Formula; System; Theory; CQ(⁶⁷Zn) [MHz]; EFG asymmetry parameter η; ∫(ρ↑ − ρ↓) dV over the atom's Voronoi cell [electrons]; Local s-channel spin population (PAW-sphere projection) [electrons]; Spin-up minus spin-down p occupation in the atom's PAW sphere [electrons]; Nd↑ − Nd↓ in the atom's PAW sphere [electrons]
wurtzite ZnO; Re on the Zn site (Re_Zn), charge +3, spin 1, about C3v symmetry, nucleus: Zn with 4 O at 1.95 to 2.09 Å, 3.46 Å from the atom with the most spin, mean of 3 alike; hybrid DFT (HSE06); 16.9; 0.17; 0.006; 0.002; 0.002; 0.002